Computed values

crystal & space group & case & method & remark & isotropic component of the aluminum-27 hyperfine interaction [MHz] & axial hyperfine coupling constant b of ²⁷Al with A∥ = a + 2b [MHz] \\
\hline
α-Al2O3 & R-3c & Fe on Al's site, charge 0, spin 5/2, about C3 symmetry, nucleus: Al with 6 O at 1.84 to 1.97 Å, 3.22 Å from the atom with the most spin, mean of 3 alike & r2SCAN on HSE06 geometries & the isotropic part lacks core polarization & 0.98 & 0.64 \\
wurtzite AlN & P6$_3$mc & nearest-neighbor V$_{\mathrm{Al}}$–V$_{\mathrm{N}}$ pair, charge +3, spin 3/2, about Cs symmetry, nucleus: Al with 4 N at 1.87 to 1.89 Å, 1.89 Å from the atom with the most spin, mean of 2 alike, the lower in isotropic coupling's size of 2 such & DD-PBE0 on HSE06 geometries & a state with opposed spins is lower; the ground state is unsure; the isotropic part lacks core polarization & -9.23 & 0.34 \\